| compound | symmetry | system | theory | remark | result |
|---|---|---|---|---|---|
| AlN | - | Li substitutional on Al paired with a Li substitutional on Al | DFT-r2SCAN | the host may rearrange around Li_Al–Li_Al(0); Li_Al–Li_Al can rearrange into a lower defect | (0/-) CTL above the VBM 0.60 eV |
| Ca2Ge | Fm-3m, No. 225 | Ga substitutional on Ge | DFT-HSE06 | - | (+/0) CTL above the VBM 0.50 eV; (+/0) CTL below the CBM 0.53 eV; (0/-) CTL above the VBM 0.87 eV; (0/-) CTL below the CBM 0.16 eV |
| HfO2 | Pca2_1, No. 29 | interstitial Ar atom | DFT-HSE06 | further charges may be stable | (0/2-) CTL above the VBM 5.07 eV; (0/2-) CTL below the CBM 1.01 eV |
| Cd2OSe | I-42d, No. 122 | vacancy on the Se sublattice | DD-RSH-CAM | further charges may be stable | (2+/+) CTL above the VBM 1.10 eV; (2+/+) CTL below the CBM 0.03 eV; (+/0) CTL above the VBM 1.14 eV; (+/0) CTL below the CBM 0.00 eV |
| AlInAg2Te4 | I-4, No. 82 | interstitial H atom | DFT-HSE06 | - | (+/-) CTL above the VBM 0.88 eV; (+/-) CTL below the CBM 0.65 eV |
| K2GeSe3 | P-1 | Sb on Ge's site | r2SCAN+rVV10 with HSE06 band edges | - | (+/0) CTL above the VBM 1.09 eV; (+/0) CTL below the CBM 1.58 eV; (0/-) CTL above the VBM 1.49 eV; (0/-) CTL below the CBM 1.18 eV |
| ZrHf3S8 | R-3m, No. 166 | N substitutional on S, Wyckoff position 18h (0.17, 0.83, 0.09) | DFT-HSE06 | further charges may be stable | (+/-) CTL above the VBM 0.11 eV; (+/-) CTL below the CBM 1.59 eV |
| ZrO2 | Pca21 | Mo on Zr's site | DFT-HSE06 | - | (2+/+) CTL above the VBM 2.30 eV; (2+/+) CTL below the CBM 3.20 eV; (+/0) CTL above the VBM 2.57 eV; (+/0) CTL below the CBM 2.93 eV; (0/-) CTL above the VBM 3.82 eV; (0/-) CTL below the CBM 1.68 eV |
| double perovskite Ba2YSbO6 | Fm-3m | Si on Sb's site | DFT-HSE06 | - | (0/-) CTL above the VBM 1.15 eV; (0/-) CTL below the CBM 4.58 eV |
| AlGaCu2O4 | P-3m1, No. 164 | Si substitutional on Ga | DD-RSH-CAM | - | (+/0) CTL above the VBM 3.60 eV; (+/0) CTL below the CBM 0.09 eV |
| TlLiHPO3 | C2, No. 5 | vacancy on the P sublattice | DFT-HSE06 | - | (+/0) CTL above the VBM 0.86 eV; (+/0) CTL below the CBM 4.28 eV; (0/-) CTL above the VBM 2.35 eV; (0/-) CTL below the CBM 2.79 eV; (-/2-) CTL above the VBM 3.18 eV; (-/2-) CTL below the CBM 1.96 eV |
| CuPt-type GaInP2 | - | Sn substitutional on In | DFT-HSE06 | - | (+/0) CTL above the VBM 1.47 eV; (+/0) CTL below the CBM 0.01 eV |
| TiHf2S6 | C2/m, No. 12 | Cl substitutional on S, crystallographic site 4i, (x, y, z) = (0.37, 0, 0.98) | DFT-HSE06 | further charges may be stable | (+/0) CTL above the VBM 0.93 eV; (+/0) CTL below the CBM 0.37 eV |
| low quartz (SiO2) | - | C substitutional on O paired with an As substitutional on Si | DFT-r2SCAN | As_Si–C_O(+1) can rearrange into a lower defect; As_Si–C_O can rearrange into a lower defect; the host may rearrange around As_Si–C_O(+2) | (2+/+) CTL above the VBM 0.28 eV |
| Cu2HgSiTe3Se | Cm | interstitial H | DFT-HSE06 | - | (+/-) CTL above the VBM 0.46 eV; (+/-) CTL below the CBM 0.25 eV |
| CaAl2Si2-type Mg2BaAs2 | - | interstitial Mg | r2SCAN+rVV10 with HSE06 band edges | further charges may be stable | (2+/+) CTL above the VBM 1.57 eV; (2+/+) CTL below the CBM 0.10 eV; (+/0) CTL above the VBM 1.64 eV; (+/0) CTL below the CBM 0.03 eV |